Calculated properties

Task: estimate the vdW-DF3-opt1 result for F6 In1 La1 (Fm-3m, no. 225) (-1% biaxial strain in the (001) plane).
Answer: lowest optical phonon at the zone centre (negative if imaginary) -65.20 cm⁻¹